{"compound": "cubic cobalt nickel hydride CoNi₃H₄", "space_group": "Pm3̄m, #221", "method": "LDA (VWN)", "remark": "doubtful: it includes the strain energy of another functional's geometry", "mixing enthalpy with respect to Fm3̄m NiH and Fm3̄m CoH [meV/atom]": 28.76}
{"compound": "tetragonal cobalt nickel hydride CoNiH₂", "space_group": "P4/mmm, #123", "method": "PET-OMat-S (machine-learned potential)", "mixing enthalpy with respect to Fm3̄m NiH and Fm3̄m CoH [meV/atom]": 34.35}